We ran HSE06 (partly with r2SCAN force constants) + T-matrix and Boltzmann transport on an Al-for-Si substitution (Al_Si) in zincblende Ge0.5Si0.5 (ordered model, charge -1, no free-carrier scattering) (remark: the same calculation in r2SCAN missed its lab check on dopants that give free carriers; the change in the bonds probably reaches beyond the atoms calculated; the real, disordered material conducts heat much less well) and found that its defect concentration for a 10% reduction in lattice thermal conductivity at 300 K is 2.7e+19 cm^-3 and its defect concentration for a 50% reduction in lattice thermal conductivity at 300 K is 4.4e+20 cm^-3.